First-principles data

According to HSE, CaAsP [Pna21, no. 33] has a formation energy of -0.68 eV/atom.
According to r²SCAN, hexagonal ditantalum nitride [P-31m, no. 162] (+2.4% uniaxial deformation along [1-100]) has an average transverse strain of -0.644 %.